Simulation summary

crystal; space group; theory; result
La3Pt2Si4 (lanthanum platinum silicide); C2/m, No. 12; DFT-r2SCAN; mean imaginary part of the interband dielectric function from 800 to 2500 nm 30
RbNaAgCl3; P21/m; r2SCAN+rVV10; "rubidium 4p occupation number per atom 6.0; rubidium 4p band centre (filled states only, valence band top at zero) -9.09 eV; silver 4d occupation number per atom 9.9; silver 4d band centre (filled states only, valence band top at zero) -1.94 eV; chlorine 3p occupation number per atom 5.7; chlorine 3p band centre (filled states only, valence band top at zero) -1.71 eV"
Rb2HgU3Se8; P1; r2SCAN+rVV10; atomic volume 35 Å3/atom
Ba4PuN5 (barium plutonium nitride); I4, No. 79; DFT-r2SCAN; "NN Pu–N separation 2.05 Å; NN Ba–N separation 2.72 Å"